Computed values

Crystal & Symmetry & System & Functional & Result \\
\hline
ZnMnS2 & P-4m2 & (1 1 2) surface plane & r2SCAN meta-GGA & surface energy 0.60 J/m2 \\
Sr4Zr3O10 & Pbca & - & r2SCAN meta-GGA & shear modulus 73 GPa; Young's modulus 187 GPa \\